First-principles data

1. Ba6Zn2Ga in Immm, no. 71: r²SCAN Ba 5d PDOS at EF (states/eV/Ba atom) 0.78, Zn 3d PDOS at EF (states/eV/Zn atom) 0.005, Ga 4s PDOS at EF (states/eV/Ga atom) 0.036, Ga 4p PDOS at EF (states/eV/Ga atom) 1.16
2. Ni9GaB8 in Cmcm, no. 63: r²SCAN (remark: metallic, and in good metals electrons carry most of the heat) bulk modulus divided by modulus of rigidity 2.55, speed of longitudinal sound waves 7.16 km/s, transverse acoustic velocity 3.63 km/s, Debye-averaged speed of sound 4.07 km/s, ΘD 595 K, κph,min 1.9 W/m-K
3. LaRhO3 in Pnma: r²SCAN b-axis hole mass mh,b 1.4 m₀, effective hole mass along the crystallographic c axis 2.6 m₀, mh* (∥ a) 3.7 m₀
4. Nb2FeIn in P4/mmm, no. 123: r²SCAN average Bader volume per Nb atom 16.3 Å^3, average Bader volume per Fe atom 14.1 Å^3, average Bader volume per In atom 21.6 Å^3
5. C5H4CdN10 in P-1, no. 2: r2SCAN + spin-orbit coupling spin-orbit-induced spin splitting in the valence band 0.00 meV, linear spin-splitting coefficient for holes 0.00 eV Å, conduction-electron spin splitting 0.00 meV, spin-splitting coefficient αCB 0.00 eV Å
6. YPd3Ga4 in P4/mmm, no. 123: r²SCAN C11 129 GPa, C12 92.7 GPa, C13 111 GPa, C33 133 GPa, C44 24.1 GPa, C66 17.6 GPa
7. WBr2Cl2 in C2/m, no. 12: HSE largest sphere-integrated W moment magnitude 1.13 μB
8. Y3Al3Si in Imm2, no. 44: r²SCAN C11 155 GPa, C12 50.1 GPa, C13 35.3 GPa, C22 87.3 GPa, C23 46.7 GPa, C33 169 GPa
9. Zr6CoPt2 in Amm2, no. 38: r²SCAN ħω_p (intraband, unscreened) 2.62 eV, smallest eigenvalue of the unscreened plasma frequency tensor 1.80 eV, position of the lowest plasmon resonance 14.71 eV, plasmonic quality factor −ε1/ε2 at 633 nm 0.07, solar energy absorption of an opaque layer 38 %, luminous transmittance of a 10 nm thick film 21 %
10. NdSBr in P2_1/c, no. 14: r2SCAN+rVV10 bulk modulus K 45 GPa
11. MgGa in Cmcm, no. 63: r²SCAN Re εr at 633 nm wavelength 21, imaginary part of the relative permittivity at 633 nm 17
12. Sc3GaCN in P-3m1, no. 164: r²SCAN Re εr at 633 nm wavelength -0.20, imaginary part of the relative permittivity at 633 nm 13
13. BaHI2 in C2/m, no. 12: r2SCAN+rVV10 energy separation between the two highest valence bands 0.14 eV
14. Mg2Pt5B in I4mm: r²SCAN N(EF) with SOC 0.37 per eV per atom, cohesion energy calculated with SO coupling 5.05 eV per atom
15. MnPuCl6 in C2/m, no. 12: r2SCAN+U+rVV10 electron effective mass 6.50 m₀
16. Sc2MoAg in P4/mmm, no. 123: r²SCAN Fermi-level density of states 0.81 per eV per atom
17. RaAs in P-62m: r2SCAN+rVV10 average Bader volume per Ra atom 35.9 Å^3, average Bader volume per As atom 41.7 Å^3
18. Ca4HgCdPb2 in R-3m, no. 166: r²SCAN main component Vzz of the EFG tensor at Cd -0.11 ×10²¹ V/m², EFG asymmetry parameter η at the Cd site 0.00, main component Vzz of the EFG tensor at Pb -0.04 ×10²¹ V/m²
19. La2Ir3CuAs4 in P-4m2, no. 115: r²SCAN Re εr at 633 nm wavelength 1.6, imaginary part of the relative permittivity at 633 nm 10
20. Pd8AgTe2 in Cm, no. 8: r²SCAN volume 17.0 Å3/atom
21. Sc3MoAl8 in R3m: r²SCAN Sc 3d PDOS at EF (states/eV/Sc atom) 0.76, Mo 4d PDOS at EF (states/eV/Mo atom) 1.26, Al 3p PDOS at EF (states/eV/Al atom) 0.13
22. Nb2Ir2GeSi in Pm, no. 6: HSE theoretical min. direct gap 1.59 eV, bandgap calculated with spin–orbit coupling (SOC) 1.17 eV, theoretical spin-orbit-corrected direct band-gap energy 1.55 eV
23. Cs2IrCl2F4 in I4/mmm, no. 139: r2SCAN+rVV10 hole effective mass in the ab plane 5.4 m₀, effective hole mass along the crystallographic c axis 2.8 m₀
24. Ca2TiRh4As3 in P-4m2, no. 115: r²SCAN average interband ε₂ between 800 and 2500 nm 25